Relaxed structures from a DFT study of interstitial O near the interface of Al2SiO5 on GaN(0001)

They can include metastable forms and reference structures, such as a clean host or a free molecule. Learned potentials proposed many of the starting structures, and made any amorphous part.

A periodic cell (Al60Ga150H8N150O153Si30), relaxed in HSE06:
551
Lattice="11.037 11.47 0 -11.92 11.47 0 0.5053 -0.5656 23.5528" pbc="T T T"
N 0.443 1.655 0.029
N -10.49 10.14 0.048
N 0.991 10.138 0.045
N 3.141 12.392 0.039
N 2.685 3.963 0.087
N -3.422 5.548 0.083
N -1.202 7.839 0.058
N -4.247 8.602 0.056
N 7.233 8.603 0.052
N -2.099 10.868 0.081
N 9.371 10.867 0.086
N 0.026 13.133 0.065
N 2.251 15.433 0.099
N -3.849 17.021 0.082
N -1.641 19.316 0.074
Ga 1.354 5.345 0.483
Ga 3.629 7.533 0.528
Ga -3.459 12.193 0.496
Ga 8.008 12.189 0.506
Ga -6.534 12.961 0.485
Ga 4.938 12.961 0.5
Ga -4.342 15.198 0.543
Ga -7.374 15.995 0.5
Ga 3.191 19.001 0.54
Ga -0.797 3.011 0.63
Ga -1.618 5.997 0.6
Ga -4.793 6.822 0.632
Ga -5.633 9.831 0.568
Ga 5.843 9.831 0.565
Ga -8.662 10.546 0.593
Ga 2.813 10.554 0.597
Ga -9.69 13.603 0.598
Ga -1.233 14.472 0.649
Ga 7.122 15.199 0.556
Ga 4.064 15.982 0.587
Ga 0.976 16.769 0.638
Ga -2.049 17.476 0.621
Ga -5.229 18.295 0.627
Ga 0.575 8.336 0.651
Ga -2.544 9.076 0.724
Ga -11.823 11.379 0.72
Ga -0.335 11.38 0.721
Ga 1.8 13.661 0.697
Ga 0.141 19.804 0.664
Ga -2.989 20.549 0.731
N 1.35 5.373 2.388
N -3.881 3.736 2.521
N 3.608 7.549 2.528
N -5.634 9.88 2.532
N 5.842 9.877 2.531
N -3.451 12.158 2.479
N 8.028 12.159 2.486
N -6.525 12.914 2.469
N 4.955 12.911 2.481
N -9.624 13.623 2.522
N -4.322 15.206 2.511
N -7.372 15.969 2.47
N 3.171 19.028 2.536
N -0.777 2.988 2.583
N -1.664 6.037 2.562
N -4.763 6.809 2.587
N 0.557 8.34 2.585
N -2.536 9.099 2.639
N -8.721 10.614 2.554
N 2.757 10.613 2.558
N -11.824 11.388 2.638
N -0.349 11.381 2.637
N 1.851 13.659 2.62
N -1.231 14.45 2.594
N 4.068 15.964 2.557
N 0.984 16.765 2.588
N -2.098 17.509 2.576
N -5.207 18.275 2.584
N 0.117 19.805 2.595
N -2.977 20.57 2.645
Ga 2.718 4.023 2.699
Ga 0.548 1.718 3.244
Ga -2.557 2.471 3.173
Ga -0.317 4.781 3.203
Ga -3.436 5.525 3.18
Ga -6.537 6.285 3.174
Ga 4.932 6.272 3.169
Ga 1.869 7.04 3.218
Ga -1.208 7.812 3.227
Ga -4.325 8.591 3.206
Ga 7.15 8.589 3.206
Ga -7.4 9.336 3.177
Ga 4.074 9.329 3.177
Ga -10.476 10.119 3.237
Ga 1 10.114 3.235
Ga -2.13 10.896 3.224
Ga 9.352 10.9 3.228
Ga -5.206 11.656 3.168
Ga 6.273 11.654 3.172
Ga -8.276 12.395 3.187
Ga 3.203 12.39 3.198
Ga -3.009 13.936 3.173
Ga -6.09 14.696 3.153
Ga 5.392 14.694 3.166
Ga 2.309 15.465 3.197
Ga -0.78 16.236 3.217
Ga -3.88 16.992 3.182
Ga 1.44 18.533 3.236
Ga -1.649 19.286 3.236
Ga 0.086 13.17 3.251
O 2.267 4.387 4.428
N -2.545 2.462 5.132
N -3.447 5.525 5.139
N -6.537 6.284 5.132
N 4.941 6.271 5.133
N -7.402 9.336 5.141
N 4.071 9.339 5.143
N 6.28 11.648 5.134
N -5.2 11.651 5.131
N -2.985 13.928 5.129
N -6.06 14.691 5.116
N 5.394 14.694 5.124
N -3.873 16.992 5.142
N 0.555 1.698 5.197
N -0.371 4.778 5.166
N 1.851 7.086 5.18
N -1.217 7.832 5.177
N -4.324 8.593 5.158
N 7.155 8.59 5.159
N -10.49 10.119 5.187
N 0.986 10.132 5.183
N -2.115 10.891 5.17
N 9.365 10.889 5.173
N -8.281 12.369 5.15
N 3.193 12.396 5.156
N 0.1 13.167 5.195
N 2.303 15.456 5.155
N -0.777 16.23 5.162
N 1.425 18.531 5.181
N -1.654 19.298 5.181
N 2.831 3.897 5.653
Ga 0.092 -0.091 5.83
Ga -0.781 2.986 5.79
Ga -3.878 3.734 5.763
Ga -1.689 6.044 5.78
Ga -4.779 6.8 5.766
Ga 6.707 6.799 5.767
Ga -7.836 7.559 5.797
Ga 3.633 7.555 5.799
Ga 0.546 8.361 5.828
Ga -2.557 9.101 5.793
Ga 8.923 9.099 5.795
Ga -5.65 9.864 5.788
Ga 5.826 9.863 5.788
Ga -8.715 10.594 5.821
Ga 2.756 10.613 5.817
Ga -0.349 11.385 5.827
Ga -3.438 12.158 5.792
Ga 8.043 12.161 5.793
Ga -6.529 12.922 5.781
Ga 4.953 12.921 5.778
Ga 1.873 13.675 5.808
Ga -1.227 14.447 5.786
Ga -4.303 15.198 5.766
Ga 4.071 15.974 5.77
Ga 0.991 16.739 5.793
Ga -2.103 17.506 5.777
Ga 0.112 19.81 5.828
Ga 1.347 5.347 5.869
Ga -9.608 13.565 5.915
Ga -7.31 15.98 5.863
N -0.779 2.977 7.746
N -3.878 3.732 7.719
N -1.661 6.042 7.725
N -4.78 6.798 7.718
N 6.703 6.798 7.72
N -7.835 7.559 7.742
N 3.642 7.557 7.748
N -2.552 9.096 7.747
N 8.928 9.094 7.749
N -5.655 9.867 7.743
N 5.824 9.867 7.742
N -3.424 12.158 7.742
N 8.054 12.157 7.744
N -6.54 12.93 7.733
N 4.941 12.93 7.725
N -1.222 14.448 7.736
N -4.314 15.198 7.723
N 4.062 15.978 7.723
N 0.993 16.743 7.74
N -2.092 17.508 7.72
N 0.084 -0.098 7.798
N 4.542 4.512 7.804
N 1.401 5.305 7.81
N 0.561 8.367 7.784
N -8.728 10.606 7.79
N 2.747 10.613 7.783
N -0.356 11.378 7.792
N 1.865 13.672 7.778
N 0.124 19.827 7.781
N 2.303 2.159 7.868
Ga -3.436 5.534 8.309
Ga -5.203 11.663 8.345
Ga 6.274 11.664 8.343
Ga -3.871 17.002 8.309
Ga 0.509 1.688 8.428
Ga -2.543 2.473 8.374
Ga 2.745 4.008 8.375
Ga -0.35 4.762 8.386
Ga -6.536 6.277 8.398
Ga 4.949 6.29 8.431
Ga 1.884 7.077 8.417
Ga -1.209 7.825 8.364
Ga -4.326 8.579 8.358
Ga 7.153 8.579 8.359
Ga -7.408 9.32 8.43
Ga 4.068 9.325 8.425
Ga -2.13 10.868 8.42
Ga 9.346 10.866 8.425
Ga 3.2 12.39 8.405
Ga 0.083 13.168 8.389
Ga -2.979 13.942 8.374
Ga -6.08 14.703 8.398
Ga 5.381 14.715 8.359
Ga 2.311 15.473 8.386
Ga -0.769 16.23 8.354
Ga 1.445 18.526 8.386
Ga -1.648 19.294 8.362
Ga -10.489 10.137 8.474
Ga 0.987 10.143 8.47
Ga -8.266 12.37 8.45
N -3.408 5.545 10.234
N -3.847 17.016 10.236
N -2.532 2.49 10.336
N -0.323 4.752 10.331
N 1.896 7.062 10.343
N -1.174 7.811 10.301
N -4.337 8.565 10.299
N 7.141 8.567 10.299
N -5.206 11.694 10.269
N 6.268 11.695 10.267
N -2.967 13.961 10.335
N -6.096 14.724 10.338
N 5.373 14.734 10.306
N -0.753 16.226 10.304
N 1.453 18.523 10.318
N -1.613 19.282 10.3
N 0.495 1.69 10.385
N 2.737 4.005 10.363
N 4.939 6.265 10.385
N -7.408 9.295 10.384
N 4.069 9.298 10.38
N -2.168 10.859 10.4
N 9.308 10.857 10.407
N -8.271 12.376 10.412
N 3.197 12.385 10.375
N 0.063 13.164 10.353
N 2.298 15.474 10.355
N 4.497 17.725 10.356
N -10.501 10.171 10.491
N 0.976 10.174 10.484
Ga -2.089 17.509 10.848
Ga 2.289 2.205 10.888
Ga -3.882 3.793 10.853
Ga -1.655 6.042 10.861
Ga -4.762 6.775 10.887
Ga 6.721 6.778 10.897
Ga 0.576 8.328 10.948
Ga -5.633 9.88 10.896
Ga 5.843 9.883 10.894
Ga 4.961 12.937 10.933
Ga 1.847 13.674 10.88
Ga -4.314 15.263 10.863
Ga 0.141 19.792 10.942
Ga -0.787 3.004 10.996
Ga 4.495 4.502 11.042
Ga 1.429 5.3 10.96
Ga -2.57 9.019 10.995
Ga 8.906 9.017 10.998
Ga -0.434 11.41 11.042
Ga -3.478 12.185 10.958
Ga 7.994 12.185 10.961
Ga -6.508 12.927 10.961
Ga -1.216 14.477 10.972
Ga 4.056 15.974 11.038
Ga 0.991 16.77 10.952
Ga -7.841 7.516 11.106
Ga 3.636 7.526 11.129
Ga -8.663 10.585 11.127
Ga 2.813 10.593 11.106
Ga 11.041 11.404 11.06
H -2.455 8.662 12.482
H -2.912 20.116 12.483
O -5.469 10.345 12.606
O 6.01 10.335 12.607
O -3.906 3.831 12.702
O -1.69 5.676 12.705
O -4.629 6.407 12.673
O 1.791 13.566 12.74
O -4.335 15.302 12.71
O -2.122 17.144 12.694
O -5.065 17.878 12.682
O 2.236 2.089 12.754
O 0.946 8.191 12.755
O -3.57 12.557 12.827
O 7.898 12.562 12.829
O -6.457 13.29 12.817
O 5.009 13.294 12.792
O 0.529 19.661 12.751
O -0.396 0.382 12.911
O -0.376 3.162 12.898
O 4.159 4.16 12.92
O 1.178 5.458 12.864
O 3.559 7.08 12.906
O 3.292 10.449 12.876
O -8.183 10.451 12.897
O -0.833 11.852 12.896
O -0.812 14.633 12.877
O 3.715 15.633 12.911
O 0.743 16.929 12.853
O 3.124 18.54 12.882
Al -4.798 13.736 13.417
Al 6.663 13.737 13.411
Al 0.617 1.782 13.521
Al -0.345 4.838 13.494
Al -3.285 5.427 13.509
Al 0.175 13.253 13.509
Al -0.777 16.306 13.482
Al -3.717 16.906 13.505
Al -8.053 13.711 13.605
Al 3.42 13.715 13.598
Al 2.15 6.646 13.798
Al 1.712 18.127 13.781
Al -2.413 11.657 13.879
Al 9.059 11.675 13.889
O -3.334 10.095 14.001
O 8.148 10.108 14.004
Si -5.019 10.077 14.089
Si 6.462 10.083 14.092
Si 0.552 8.821 14.184
Si 0.117 20.29 14.181
Al -5.121 7.042 14.273
Al 6.366 7.046 14.284
Si 4.28 4.766 14.447
O 1.336 10.203 14.445
Si -8.607 10.803 14.392
Si 2.868 10.803 14.371
Si 3.835 16.238 14.439
O -0.982 8.881 14.485
O -10.137 10.198 14.462
O -1.42 20.353 14.459
O -3.351 7.036 14.615
O -5.527 8.648 14.612
O 5.966 8.653 14.625
O 3.008 12.37 14.636
O -3.781 18.512 14.615
O -8.456 12.372 14.662
O 5.556 5.61 14.839
Al -2.644 8.634 14.843
Al 8.841 8.643 14.834
O 5.118 17.071 14.831
O -2.708 4.483 14.883
O -3.155 15.963 14.881
O 2.947 5.496 15.103
O 1.162 7.542 15.076
O -4.772 13.863 15.089
O 6.655 13.889 15.08
O -7.812 14.72 15.137
O 3.644 14.728 15.129
O 2.513 16.989 15.096
O 0.717 19.006 15.069
O 0.794 1.722 15.191
O -5.433 11.177 15.162
O 6.043 11.192 15.154
O 0.343 13.202 15.182
O -0.284 5.263 15.268
O -0.716 16.722 15.257
O -2.185 12.221 15.458
O 9.268 12.263 15.462
O -7.916 10.287 15.847
O 3.56 10.292 15.829
Si -1.706 4.775 16.038
Si -2.138 16.236 16.025
Al 0.106 6.769 16.43
O -2.865 9.24 16.409
O 8.631 9.25 16.402
Al -0.334 18.236 16.427
Al 1.097 0.878 16.599
Al -6.29 11.079 16.65
Al 5.175 11.106 16.637
Al 0.64 12.308 16.564
Si -5.213 13.901 16.58
Si 6.228 13.915 16.576
Al -8.222 13.847 16.731
Al 3.19 13.887 16.743
O -6.573 12.976 16.839
O 4.862 12.998 16.832
O -1.8 14.847 16.846
O -1.374 3.409 16.897
O -10.687 10.625 16.901
O 0.784 10.596 16.876
O 1.727 3.53 17.003
Al 2.762 5.024 16.965
O -1.778 6.134 16.957
Al -2.406 12.832 17.003
Al 9.04 12.827 17.023
O 1.339 14.99 16.96
Al 2.343 16.527 16.962
O -2.2 17.591 16.954
O -5.314 15.35 17.222
O 6.163 15.359 17.234
O -9.195 12.475 17.315
O 2.259 12.464 17.297
O 1.471 6.194 17.412
O -0.302 8.169 17.391
Al -8.809 10.653 17.395
Al 2.669 10.652 17.378
O 1.027 17.663 17.417
O -0.741 19.651 17.37
O -4.113 13.084 17.536
O 7.321 13.074 17.524
O 4.006 3.866 17.737
O 3.902 6.598 17.688
O -4.773 6.783 17.746
O 6.725 6.774 17.733
Al -0.197 14.719 17.688
O 3.567 15.368 17.743
O 3.449 18.089 17.701
Al 0.213 3.262 17.753
Si -3.324 9.704 17.827
Si 8.151 9.702 17.816
O -4.936 10.137 17.768
O 6.543 10.133 17.754
O -0.172 1.406 17.894
O -0.605 12.865 17.869
Si 0.414 9.436 17.965
Si -0.037 20.916 17.964
Al -3.05 6.741 18.221
O -9.447 9.067 18.193
O 2.045 9.065 18.176
O -7.253 10.805 18.213
O 4.224 10.809 18.199
O -2.538 11.187 18.229
O 8.928 11.196 18.218
Al -3.474 18.205 18.221
Al 2.43 7.333 18.428
Si -6.161 6.9 18.533
Si 5.331 6.892 18.511
Al 1.97 18.803 18.454
Al -6.363 15.541 18.589
Al 5.114 15.554 18.601
O -3.026 8.447 18.81
O 8.459 8.447 18.801
O -0.59 15.572 19.146
O -0.17 4.084 19.246
Al -6.029 10.061 19.221
Al 5.449 10.055 19.204
O -0.209 10.208 19.201
Al -1.155 11.624 19.245
Al 10.303 11.624 19.246
O -0.683 21.67 19.201
O -2.662 5.307 19.254
O -6.508 8.306 19.282
O 4.977 8.301 19.251
O -3.069 16.782 19.264
O -2.335 2.533 19.426
Al -4.361 13.193 19.392
Al 7.079 13.191 19.386
O 5.391 5.577 19.537
O -2.739 14.016 19.451
O -5.712 14.278 19.636
O 5.741 14.282 19.645
O 4.931 17.056 19.556
Si -1.762 4.076 19.669
Si -2.139 15.56 19.653
O 2.06 6.97 20.028
O -4.823 11.547 19.976
O 6.651 11.54 19.968
O 1.625 18.433 20.056
O -0.808 0.906 20.894
O -1.224 12.372 20.897
O -6.131 10.022 21.084
O 5.346 10.015 21.07
O 1.421 2.563 21.279
O -1.43 3.808 21.294
O 2.308 4.739 21.296
O -2.103 7.312 21.305
O 6.358 7.5 21.34
O -10.182 11.093 21.299
O 1.308 11.094 21.314
O 7.207 13.438 21.341
O -4.24 13.451 21.329
O 0.977 14.039 21.325
O -1.779 15.287 21.283
O 1.881 16.196 21.324
O -2.527 18.773 21.313
O 0.249 6.025 21.433
O -5.137 7.49 21.361
O -8.555 9.043 21.379
O 2.921 9.027 21.372
O -3.447 9.841 21.351
O 8.034 9.847 21.35
O -7.309 14.141 21.403
O 4.159 14.078 21.425
Al 0.418 4.233 21.479
Al -5.824 5.871 21.518
Al 5.678 5.878 21.483
Si 2.427 6.374 21.465
O 4.06 6.678 21.469
Al -6.875 8.433 21.538
Al 4.607 8.435 21.536
O 0.227 8.648 21.462
Si -4.725 10.793 21.482
Si 6.748 10.791 21.477
Al -2.469 13.616 21.527
Si -5.666 14.411 21.489
Si 5.787 14.399 21.518
O 6.236 15.942 21.504
O -5.21 15.954 21.491
O -0.142 17.502 21.49
Si 1.962 17.827 21.504
O 3.598 18.148 21.512
O -0.211 20.118 21.466
Al -2.064 2.13 21.552
Al 0.027 15.704 21.596
Al 0.821 0.991 21.732
Al -3.562 8.131 21.713
Al 7.931 8.134 21.707
Al 3.037 3.221 21.776
Si -9.963 9.592 21.826
Si 1.516 9.586 21.825
Al 0.395 12.458 21.763
Al 2.606 14.677 21.808
Si -0.615 7.314 21.852
Si -1.044 18.787 21.873
H -7.837 11.77 22.519
H -2.959 4.987 22.617
H -1.588 10.222 22.617
H 9.88 10.225 22.623
H 3.593 11.83 22.573
H -3.383 16.471 22.616
N 2.306 6.559 23.311
N -4.739 11.125 23.253
N 6.729 11.121 23.252
N -2.025 1.923 23.44
N 0.168 4.158 23.433
N -2.449 13.4 23.425
N -5.591 14.148 23.386
N 5.868 14.156 23.422
N 1.868 17.995 23.38
N -6.012 5.712 23.538
N 5.475 5.733 23.499
N -6.849 8.734 23.502
N 4.625 8.737 23.498
N -7.812 11.806 23.537
N -0.231 15.642 23.528
